DFT results

Calculations on HfTaN (P3m1) (in the unit cell of HfZrN) with WC yield a density of states within about 0.2 eV of the Fermi level of 0.262 states/eV per atom and a mean Fermi velocity of 4.046 10⁵ m/s.